Calculated properties

crystal & space group & case & functional & calculated lowest direct bandgap [eV] \\
\hline
SbGaS3 & R3c & at 0.5 GPa & PBE0@PBE & 2.098 \\
NaAuF$_4$ (sodium tetrafluoroaurate) & I4/mcm, No. 140 & - & PBE+D3(BJ) & 1.975 \\